Computed values

We ran a hydrogen-like model (on r2SCAN+rVV10's band mass) on the point defect Hᵢ in monoclinic Li₁₁Ta₃O₁₂F₂ (space group C2/m) (remark: a hydrogen-like estimate) and found that its interstitial hydrogen's donor level below the conduction-band bottom, by HSE06 is 0.02 eV and its defect's deepest level by HSE06, from the nearer band edge is 0.02 eV.